{"compound": "HfS3", "space_group": "P21/m", "method": "r²SCAN+D3(BJ)", "Hf–neighbour distance averaged over the 8 closest atoms [angstrom]": 2.617}